Calculated properties

Task: estimate the DFT-r2SCAN result for a Ti-on-Si substitution next to a N-on-C substitution (Ti_Si–N_C) in 4H-silicon carbide (4H polytype, +1 charge state, C site with 4 Si neighbors at 1.88–1.90 Å and Si site with 4 C neighbors at 1.88–1.89 Å).
Answer: mean Bader charge on 2 Si atoms at 3.3 Å from the defect centre 2.73 e, mean Bader charge on 2 C atoms at 3.6 Å from the defect centre -2.74 e and mean Bader charge on 2 C atoms at 3.8 Å from the defect centre -2.73 e

Q: What does r2SCAN+rVV10 give for one He atom in amorphous GeSe (at one cell's bottleneck, centred 2.5 Å from the nearest atom of the undisturbed glass, closest contact He to Se 2.78 Å, at the transition state) (remark: a learned potential made the glass)?
A: The highest harmonic frequency of the guest (host atoms fixed) is 380 cm^-1 and the harmonic wavenumber ν̃ of the 2nd highest guest mode in a rigid glass matrix is 190 cm^-1.

Q: What does PBEsol on HSE06 geometries give for Mn on Zr's site in monoclinic ZrO2 (P21/c) (charge 0, spin 3/2, about C1 symmetry, nucleus: Zr with 7 O at 2.04 to 2.26 Å, 3.12 Å from the atom with the most spin) (remark: hardly checked against measurements for such a metal; the isotropic part is numerically unsure by about 3 MHz; the isotropic part lacks core polarization)?
A: The isotropic ⁹¹Zr HFCC is -6.90 MHz.

Q: What does HISS give for the Li interstitial next to Au at a substitutional site (Li_i–Au_Si) in silicon-I (spin state with total moment 1 μB for defect charge -1 and 0 μB for defect charge -2) (remark: this method missed its lab check)?
A: The (-/2-) defect level above the top of the valence band is 1.33 eV and the (-/2-) defect level below the bottom of the conduction band is 0.09 eV.

Task: estimate the DD-PBE0 on HSE06 geometries result for a F-on-O substitution next to an Al-on-Ge substitution (F_O–Al_Ge) in α-quartz germania (charge -1, spin 1/2, about C1 symmetry, nucleus: O with 2 Ge at 1.73 to 1.79 Å, 1.79 Å from the atom with the most spin, the higher in isotropic coupling's size of 2 such) (remark: this charge is never the stable one).
Answer: a_iso(¹⁷O) -102 MHz, ¹⁷O dipolar hyperfine coupling T (A∥ = a_iso + 2T) -22.6 MHz, ¹⁷O quadrupole coupling constant -6.65 MHz and Voronoi spin population of the atom 0.135 electrons

Task: estimate the LAK ΔSCF on r2SCAN geometries result for a-InGaO (In:Ga = 1:5) (in the absence of defects) (remark: such values missed their lab check; a learned potential made the glass).
Answer: shift in the mean O 1s − Ga 2p binding-energy difference vs. crystalline β-Ga2O3, averaged over 8 quenched samples -0.13 eV, minimum over 8 quenched samples of the shift in mean BE(O 1s) − BE(Ga 2p) from crystalline β-Ga2O3 -0.18 eV, shift in mean EB(O 1s) − EB(Ga 2p) with respect to crystalline β-Ga2O3, largest of 8 quenched samples -0.09 eV, 1σ dispersion over 8 quenched configurations of the change in the site-averaged BE difference, O 1s minus Ga 2p 0.03 eV, shift of the mean BE(O 1s) − BE(In 3d) versus crystalline In2O3, averaged over 8 quenched samples 0.29 eV and change in the mean O 1s − In 3d binding-energy difference relative to crystalline In2O3, lowest of 8 quenched samples 0.10 eV

Q: What does r2SCAN+rVV10//rev-vdW-DF2 give for the elementary step SiF3N(CH3)2* → SiF2N(CH3)2* + F* on the Si-terminated (210) surface of HfSi (cell with b < c < a) (remark: the same calculation in rev-vdW-DF2 missed its lab check; the barrier may be too low, as DFT didn't follow the whole path; DFT didn't follow the whole path)?
A: The forward activation barrier from the adsorbed reactant is 0.31 eV and the transition-state energy referenced to the vapor-phase reactant is -0.74 eV.

Task: estimate the r2SCAN+rVV10 on r2SCAN geometries result for interstitial Ru in amorphous As2Se3 (lowest-energy site per supercell, averaged over supercells) (remark: not checked against measurements; a learned potential made the glass; the guest binds to a flaw of the glass in some cells).
Answer: (2+/+) defect level above the top of the valence band 0.16 eV, (+/0) defect level above the top of the valence band 0.31 eV and (0/-) defect level above the top of the valence band 0.84 eV

Task: estimate the PBEsol on HSE06 geometries result for Zr on Al's site next to interstitial H in wurtzite AlN (P63mc) (charge +1, spin 1/2, about Cs symmetry, nucleus: Al with 4 N at 1.88 to 1.90 Å, 3.63 Å from the atom with the most spin) (remark: this charge is never the stable one; the isotropic part lacks core polarization).
Answer: ²⁷Al isotropic hyperfine coupling constant 11.2 MHz and ²⁷Al anisotropic hyperfine constant b (A∥ = a + 2b) 0.88 MHz

Q: What does DFT-r2SCAN give for the H interstitial next to a vacant S site (H_i–Va_S) in zincblende zinc sulphide (charge -1, C2v symmetry, local vibrational mode: the 2nd highest of 3, a bend or wag of H across its bonds to Zn and Zn) (remark: the cell may be too small)?
A: The kinetic energy distribution (KED) fraction for the H atom in the defect is 0.98 and the angular deviation from ⟨100⟩ of the motion of the hydrogen atom in the defect is 1 degrees.

Q: What does r2SCAN with semicore states give for a Zn atom (bonded to 4 O at 1.89 to 2.04 Å) in amorphous In-Zn oxide (In:Zn = 1:5) (defect-free, quenched sample 4) (remark: such values missed their lab check; a learned potential made the glass; the sign means little, as η is near 1)?
A: The ⁶⁷Zn NMR quadrupolar coupling parameter C_Q is 26.4 MHz.

Task: estimate the HISS result for a near-interface O vacancy with added NH, for a-Al2O3 on a-InGaZnO4 (at a depth of 0.4 Å in amorphous Al2O3 from interface 2) (remark: one site in one model; shallow levels aren't counted; the passivant doesn't stay bonded at the defect; includes a wider rearrangement of the stack; a more oxidized form may be more stable; a charge that is stable in HSE06 wasn't tried in r2SCAN).
Answer: equilibrium trap charge state with EF at Ev of a-InGaZnO4 6 e

Q: What does DFT-r2SCAN give for an O atom (bonded to 3 Ga and 1 Zn; to 2 Ga and 1 Zn without the defect; 3.85 Å from the defect) at interstitial H (charge -1; as H on metal; nearest metals Ga at 1.5 Å, Zn at 2.4 Å, Ga at 2.5 Å, Ga at 2.9 Å and Ga at 3.3 Å) in a-GaZnO (Ga:Zn = 2:1) (remark: such values missed their lab check; a learned potential made the glass; usually not the lowest form at this charge)?
A: The NQCC C_Q for ¹⁷O is 3.18 MHz and the electric-field-gradient (EFG) asymmetry η is 0.15.

Task: estimate the r2SCAN+rVV10 result for a 2-atom Co cluster on TiN(111) with a complete O overlayer continuing the N sublattice and H on a third of the O (lowest-energy flat-lying configuration) (remark: an idealized termination).
Answer: minimum intra-cluster Co-Co bond length 2.12 Å, shortest distance to a surface O atom 1.88 Å, Bader net charge on the supported cluster (positive = electron-deficient) 0.66 e, net Hirshfeld spin moment of the cluster 4.8 μ_B and adhesion energy from a single-point free-cluster reference at the supported geometry (positive if bound) 2.30 eV

Task: estimate the PBEsol ΔSCF on r2SCAN+rVV10 geometries result for an F atom (in F5W; bonded to W, and to Ru of the surface; one of 2 alike) of the adsorbed product of the step WF6 → WF5* + F* on 0.25 ML O(hcp)/Ru(0001)-(2×2) (surface coverage 0.99 nm⁻²) (remark: not checked against measurements; the product may have lower forms).
Answer: F 1s binding energy shift relative to F bonded to W in gas-phase WF6 (work function of the adsorbate-free surface added) -3.34 eV

Q: What does rev-vdW-DF2 give for cleavage of SiHCl3* into SiCl3* + H* on a tetragonal MoSi2(112) slab terminated by Si and pre-covered by 2.4 (CH3)3CN per nm² (surface cell area 1.65 nm²) (remark: the barrier may be too low, as DFT didn't follow the whole path)?
A: The Si–H distance in the transition state, breaking bond is 1.97 Å, the magnitude of the imaginary frequency at the transition state in the rigid-slab approximation is 788 cm^-1, the Bader charge on the adsorbate in the transition state (net) is -0.54 e and the zero-point energy correction to the forward activation energy is -0.14 eV.

Task: estimate the PBE0-D3(BJ)//ωB97X-D3(BJ) result for the gas-phase ion-pair formation e⁻ + Ti(NHMe)(NMe2)3 → Ti(NMe2)3⁺ + NHMe⁻ + e⁻ (remark: not checked against measurements).
Answer: minimum energy thermochemically required for the reaction at 0 K 8.78 eV

Task: estimate the rev-vdW-DF2 result for CdI2-type PbCl2 antiparallel bilayer on the sliding pathway from AbC AcB to AbC BaC (stacking order: bottom → top, anions: uppercase) (remark: not checked against measurements).
Answer: in-plane lattice parameter a constrained to the monolayer value 4.307 Å, change in the electrostatic potential step (top vacuum minus bottom vacuum) 161.5 mV, switchable P_2D (half the absolute change in vertical dipole per area) 0.715 pC/m, critical shear stress for interlayer sliding 337 MPa, second-order 2D elastic constant C11 of a single sheet 17.0 N/m and second-order 2D elastic constant C12 of a single sheet 4.2 N/m

Task: estimate the LAK on r2SCAN geometries result for a Ga atom (bonded to 4 O; to 5 O without the defect; 2.64 Å from the defect) at interstitial H (charge +1; as a hydroxyl; nearest metals Ga at 2.4 Å, Ga at 2.6 Å, In at 2.8 Å, In at 3.1 Å and Zn at 3.3 Å) in low-density a-InGaZnO4 (ρ = 5.24 g/cm³) (remark: such values missed their lab check; a learned potential made the glass; includes a lasting rearrangement of the glass).
Answer: ⁷¹Ga quadrupolar coupling constant C_Q 20.2 MHz

Q: What does rev-vdW-DF2 give for the reaction ScCp2Cl* → ScCpCl* + (Cp)* on Al/Sc-terminated Al3Sc(111) precovered with 6.9 CH3 per nm² (surface cell area 2.03 nm²) (remark: this method missed its lab check on clean surfaces' barriers; the barrier may be far too high, as the path may not begin at the reactant's lowest pose; DFT didn't follow the whole path; it binds differently on the clean surface; the clean surface's value is doubtful)?
A: The transition-state destabilisation relative to the clean surface, both energies referenced to the gas (positive = less stable) is 2.18 eV.

Q: What does HSE06+D3(BJ)//r2SCAN+rVV10 give for Zn_2 cluster on monolayer MoS2 (lowest-energy isomer identified, without surface reaction) (remark: the same calculation in r2SCAN+rVV10 missed its lab check)?
A: The per-atom dissociation energy of the supported cluster into isolated adatoms is -0.05 eV, the binding energy of one atom to the rest of the adsorbed cluster, relative to an isolated adatom (positive if bound) is -0.11 eV and the average binding energy per atom of the supported cluster, free-atom reference (positive = bound) is 0.36 eV.

Q: What does r2SCAN on HSE06 geometries give for a Cu-on-Ga substitution (Cu_Ga) in zincblende gallium phosphide (charge -1, spin 1/2, about C1 symmetry, nucleus: P with 1 Cu at 2.29 Å and 3 Ga at 2.32 to 2.35 Å, 2.29 Å from the atom with the most spin) (remark: the isotropic part lacks core polarization)?
A: The isotropic ³¹P hyperfine coupling constant is 46.4 MHz and the ³¹P anisotropic hyperfine coupling constant b (A∥ = a + 2b) is 19.4 MHz.

Q: What does r2SCAN+rVV10//rev-vdW-DF2 give for the reaction CpH* → (Cp)* + H* on Ni-terminated δ-Ni2Si(100) (axes b < a < c) precovered with 15.3 Si per nm² (surface cell area 1.05 nm²) (remark: the same calculation in rev-vdW-DF2 missed its lab check on clean surfaces' barriers; the surface itself rearranges)?
A: The activation barrier for the back reaction starting from separately adsorbed products is 0.93 eV.

Task: estimate the DFT-HSE06 result for Cu substituting for B in cubic BAs (net magnetization 2 μB (q = 0), 1 μB (q = -1)) (remark: the spin is unsure).
Answer: configuration coordinate displacement ΔQ for the 0/-1 transition 1.34 amu^½ Å and maximum atomic displacement between charge states 0 and -1 0.07 Å

Q: What does RPBE//rev-vdW-DF2 give for the reaction SiH2C(CH3)(NCH3)2* → Me-amd* + SiH2* on Ni/Si-terminated NiSi(010) (axes b < a < c) (Me-amd: N,N'-dimethylacetamidinate) (remark: not checked against measurements)?
A: The ΔE_rxn (species adsorbed separately) is -1.24 eV.

Q: What does r2SCAN+rVV10//rev-vdW-DF2 give for the dissociation of adsorbed SiH2I2 into adsorbed SiH2I and adsorbed I on the Si-terminated (011) surface of PtSi (b < a < c setting) precovered with 17.7 Pt per nm² (surface cell area 1.58 nm²) (remark: not checked against measurements; an adsorbed state may be short-lived; it may split as it lands; the surface itself rearranges)?
A: The ΔE_rxn (species adsorbed separately) is -1.55 eV.

Q: What does RPBE ΔSCF on r2SCAN+rVV10 geometries give for a P atom (bonded to 3 Si and Co of the surface) of reacted PCl3 (split into P (on Co and Si), 2 × Cl (on Si) and Cl (on Co and Si)) on pristine CoSi2(111) terminated by a complete Si–Co–Si triple layer (surface coverage 0.91 nm⁻²) (remark: not checked against measurements; other products may be lower)?
A: The XPS chemical shift of P 2p3/2 vs. P bonded to 3 Cl in PCl3(g) (adsorbate-free surface work function added) is -5.26 eV.

Q: What does LAK on r2SCAN geometries give for an O atom (bonded to 3 In and 1 Zn; 3.16 Å from the defect) at interstitial H (charge +1; as a hydroxyl; nearest metals Zn at 2.4 Å, Zn at 2.4 Å, In at 2.7 Å, In at 2.9 Å and Ga at 3.0 Å) in amorphous InGaZnO_x (In/Ga/Zn molar ratio 3/1/1) (remark: such values missed their lab check; a learned potential made the glass)?
A: The NQCC C_Q for ¹⁷O is -1.45 MHz.

Q: What does DFT-HSE06 give for Al on Hf's site next to Ti on Hf's site in monoclinic HfO2 (P21/c) (charge 0, spin 1/2, about C1 symmetry, nucleus: O with 1 Ti at 1.89 Å and 2 Hf at 2.12 to 2.21 Å, 2.65 Å from the atom with the most spin) (remark: a lower, rearranged state exists; the sign means little, as η is near 1)?
A: The ¹⁷O quadrupole coupling constant is 1.98 MHz and the EFG asymmetry (Vxx − Vyy)/Vzz is 0.95.

Task: estimate the PBEsol on HSE06 geometries result for a vacant Y site next to a vacant O site (Va_Y–Va_O) in cubic yttria (charge 0, spin 1/2, on the Y site with 6 O at a mean 2.28 Å, about C1 symmetry, nucleus: Y with 6 O at 2.12 to 2.39 Å, 2.39 Å from the atom with the most spin) (remark: this charge is never the stable one).
Answer: Voronoi spin population of the atom -0.008 electrons

Task: estimate the r2SCAN ΔSCF result for a Ga atom (neighbours O at 1.83, 1.85, 1.88 and 2.00 Å; nearest metal Zn at 3.10 Å; 2.0 Å from the defect) at an O vacancy (charge +2; the missing O was bonded to 1 Ga and 3 Zn; nearest metals Ga at 2.0 Å, Zn at 2.1 Å, Zn at 2.7 Å, Zn at 2.8 Å and Ga at 3.4 Å) in amorphous In-Ga-Zn oxide (In:Ga:Zn = 1:3:6) (remark: not checked against measurements; a learned potential made the glass; without the cell's charged background, about 0.2 eV higher per unit of positive charge).
Answer: Ga 2p core-level shift (CLS) from the mean Ga binding energy in the pristine film 0.64 eV

Q: What does DFT (LDA) give for polar orthorhombic (Pca21) ZrO2 with Ti on 12.5% of the cation sites ((001) thin film, in-plane biaxial strain 0%, one Zr28Ti4O64 quasirandom supercell, homogeneous ferroelectric switching with the path passing through the tetragonal polymorph) (remark: the same calculation in r2SCAN+rVV10 missed its lab check; real films switch at far lower fields)?
A: The forward intrinsic coercive field (maximum-slope estimate from the switching path) is 8.6 MV/cm and the intrinsic coercive field for backward switching, from the steepest slope of the energy path is 11.5 MV/cm.